When the neutral O vacancy (V(O)) in corundum-type rhodium sesquioxide (Rh-rich limit, 40-atom supercell) is calculated with r²SCAN, the defect formation energy is 1.73 eV.
We ran r²SCAN on a neutral P-on-Ga antisite defect (P(Ga)) in ordered Al₀.₅Ga₀.₅P (space group P4̄m2) (32-atom host supercell, chemical potentials taken from the elemental phases) (remark: doubtful: it includes the strain energy of another functional's geometry) and found that its defect formation energy is 3.02 eV.
We ran MACE-MPA-0 (machine-learned potential) on a neutral Al-on-As antisite defect (Al(As)) in ordered AlP₀.₇₅As₀.₂₅ (space group Amm2) (32-atom host supercell, chemical potentials taken from the elemental phases) and found that its defect formation energy is 2.75 eV.
We ran r2SCAN+rVV10 on the neutral Zn vacancy (V(Zn)) in ZnFe₂HfO₆ (space group R3) (40-atom host supercell, chemical potentials taken from the elemental phases) (remark: doubtful: it includes the strain energy of another functional's geometry) and found that its defect formation energy is 4.44 eV.
When the neutral Mg vacancy (V(Mg)) (site 2 of 3) in Mg₃Al₂O₆ (space group R3m) (44-atom host supercell, chemical potentials taken from the elemental phases) is calculated with r²SCAN, the defect formation energy is 8.84 eV.
We ran rev-vdW-DF2 on a neutral W vacancy (site 1 of 3) in W3MoGeSi7 (space group Cm) (36-atom cell, from the pure elements) (remark: doubtful: it includes the strain energy of another functional's geometry) and found that its defect formation energy is 2.53 eV.
When the neutral N vacancy (V(N)) (next to 2 Ti and 4 Zr) in ordered Zr₀.₅Ti₀.₅N (space group P4/mmm) (32-atom host supercell, chemical potentials taken from the elemental phases) is calculated with PBEsol, the defect formation energy is 3.41 eV.
We ran vdW-DF on the neutral O vacancy (V(O)) in KO₃Cl phase II (45-atom host supercell, chemical potentials taken from the elemental phases) (remark: doubtful: it includes the strain energy of another functional's geometry) and found that its defect formation energy is 0.63 eV.